Simulation summary

With r2SCAN+U, we obtain for LiMnPd3O5 [F222] a volume of 11.8 Å^3/atom.
With r2SCAN+rVV10, we obtain for KCuS [Pnma] a volume of 28.6 Å^3/atom.
Calculations on CaLuO2Cl [P2/m] with r2SCAN+U yield a volume of 16.8 Å^3/atom.
With r2SCAN+rVV10, we obtain for NiTa2Se3S2 [Cmcm] a volume of 21.1 Å^3/atom.
Calculations on AcSeF [P4/nmm] with r2SCAN+rVV10 yield a volume of 22.4 Å^3/atom.
With r2SCAN+D4, we obtain for Li3IrTe6 [R-3m] a volume of 26.3 Å^3/atom.
With r2SCAN+U, we obtain for Cs2FeO(SO4)F [P2_1/m] a volume of 18.1 Å^3/atom.
With r2SCAN, we obtain for NiFeSe2 [P4/nmm] a volume of 20.7 Å^3/atom.